Calculated properties

At the DFT (PBEsol) level, B2 Co3 Dy1 (P6/mmm) shows a formation energy of -0.6 eV atom⁻¹.
At the optB88-vdW level, Al1 Au1 (P2₁/m) (uniaxially strained by +1.5% along [001]) shows a DOS within ~0.2 eV of E_F of 0.238 states/eV per atom.
According to evGW0@PBEsol, Al1 In1 S6 Zn3 (R3) (in the unit cell of Zn₃InAlSe₆) has a calculated E_g (direct) of 2.887 eV.
At the HSE06 hybrid DFT level, Ba1 Ca3 Ge4 O12 (Pm) shows a calculated bandgap of 3.0 eV.
According to DFT (PBEsol), Cu2 La3 (I4/mmm) has a bulk elastic modulus of 41 GPa.
At the DFT (PBEsol) level, Nb1 O8 Ru3 (C2/m) (at 20 gigapascals) shows a DOS within ~0.4 eV of E_F of 0.658 states/eV per atom.
At the optB86b-vdW level, Ca3 Ga4 Si2 (C2/m) shows a DOS within ~0.2 eV of E_F of 0.295 states/eV per atom.
At the HSE06+D3(BJ) level, C12H10CuN12 (P-1) (+1.5% biaxial strain in the (001) plane) shows a calculated bandgap of 3.8 eV.